Simulation summary

Q: What does DFT (LDA) give for neutral Ti on the Y site (next to 1 Ge, 4 Si and 4 Ti) in GeSiTi2Y2 (No. 99) (24-atom supercell, referenced to the pure elements)?
A: The formation enthalpy is 0.71 eV.

Q: What does DFT-PBEsol give for a neutral vacancy on the Si sublattice in ordered Ge0.5Si0.5O2 (No. 4) (24-atom supercell, referenced to the pure elements)?
A: The formation enthalpy is 15.09 eV.

Task: estimate the PET-MAD-S 1.6 (machine-learned potential) result for a neutral vacancy on the Ge sublattice in ordered Sn0.125Si0.375Ge0.5 (No. 215) (32-atom supercell, referenced to the pure elements).
Answer: formation enthalpy 2.18 eV

Q: What does DFT-PBEsol give for a neutral Ge-on-Si antisite (next to 1 Ge and 3 Sn) in Si3Ge2Sn (P3m1) (24-atom cell, from the pure elements)?
A: The formation enthalpy is -0.07 eV.

Task: estimate the r2SCAN+rVV10 result for a neutral Ge vacancy (site 1 of 3) in Ge3Si11 (Cm) (56-atom cell, Ge-rich) (remark: doubtful: it includes the strain energy of another functional's geometry).
Answer: formation enthalpy 3.84 eV

Task: estimate the DFT-PBEsol result for a neutral vacancy on the Si sublattice (site 2 of 4) in CoNiSi4 (No. 2) (36-atom supercell, referenced to the pure elements).
Answer: formation enthalpy 2.44 eV

Task: estimate the DFT-PBEsol result for a neutral Hf vacancy in HfSiC2 (P63mc) (32-atom cell, from the pure elements).
Answer: formation enthalpy 7.67 eV

Q: What does DFT-PBEsol give for a neutral vacancy on the P sublattice (site 1 of 2) in ordered AlP0.75As0.25 (No. 38) (32-atom supercell, referenced to the pure elements) (remark: doubtful: it includes the strain energy of another functional's geometry)?
A: The formation enthalpy is 4.08 eV.

Task: estimate the DFT-PBE result for neutral Si on the In site in thortveitite-type In2O7Si2 (33-atom supercell, referenced to the pure elements).
Answer: formation enthalpy 0.05 eV

Q: What does r2SCAN+rVV10 give for a neutral vacancy on the Pb sublattice in rock salt PbTe (supercell of 32 atoms, under lead-rich conditions) (remark: doubtful: it includes the strain energy of another functional's geometry)?
A: The formation enthalpy is 2.43 eV.

Task: estimate the DFT-PBE result for the neutral S self-interstitial in Cd2SSe2Zn (No. 8) (30-atom supercell, referenced to the pure elements).
Answer: formation enthalpy 1.11 eV

Task: estimate the DFT-PBE result for a neutral vacancy on the Li sublattice in LiPd (No. 187) (supercell of 36 atoms, under lithium-rich conditions) (remark: doubtful: it includes the strain energy of another functional's geometry).
Answer: formation enthalpy 0.97 eV

Q: What does MACE-MPA-0+D3(BJ) (machine-learned potential) give for a neutral vacancy on the N sublattice in alpha-ClHfN (24-atom supercell, referenced to the pure elements)?
A: The formation enthalpy is 3.43 eV.

Task: estimate the vdW-DF result for a neutral vacancy on the S sublattice (next to 3 Ta) in S4TaW (No. 187) (24-atom supercell, referenced to the pure elements) (remark: doubtful: it includes the strain energy of another functional's geometry).
Answer: formation enthalpy 2.67 eV

Task: estimate the PET-OMat-S (machine-learned potential) result for a neutral Si vacancy in SiSn (F-43m) (32-atom cell, Sn-rich).
Answer: formation enthalpy 1.84 eV

Task: estimate the DFT-PBEsol result for a neutral Sn vacancy in SrSnO3 (Imma) (30-atom cell, from the pure elements).
Answer: formation enthalpy 11.21 eV